AgSbOSe [P4/nmm] by r2SCAN → electrons per atom (filled shells, O 2p) 4.9, band centre from the valence band top (filled shells, O 2p) -5.05 eV, electrons per atom (filled shells, Se 4p) 4.8, band centre from the valence band top (filled shells, Se 4p) -2.61 eV
Fe-Co-Al compound Fe2Co3Al [Cmmm, orthorhombic] by r2SCAN → electrons per atom (filled shells, Fe 3d) 6.6, band centre from the Fermi level (filled shells, Fe 3d) -3.29 eV, electrons per atom (filled shells, Co 3d) 7.9, band centre from the Fermi level (filled shells, Co 3d) -2.38 eV, electrons per atom (filled shells, Al 3p) 2.6, band centre from the Fermi level (filled shells, Al 3p) -4.12 eV
La-Zn compound LaZn [Pmma, orthorhombic] by r2SCAN → electrons per atom (filled shells, La 5d) 2.7, band centre from the Fermi level (filled shells, La 5d) -1.60 eV, electrons per atom (filled shells, La 4f) 0.2, band centre from the Fermi level (filled shells, La 4f) -0.96 eV, electrons per atom (filled shells, Zn 3d) 9.9, band centre from the Fermi level (filled shells, Zn 3d) -7.19 eV
AgBO2 [C2/c, monoclinic] by r2SCAN+rVV10 → electrons per atom (filled shells, Ag 4d) 9.8, band centre from the valence band top (filled shells, Ag 4d) -2.43 eV, electrons per atom (filled shells, B 2p) 1.0, band centre from the valence band top (filled shells, B 2p) -6.51 eV, electrons per atom (filled shells, O 2p) 4.9, band centre from the valence band top (filled shells, O 2p) -4.77 eV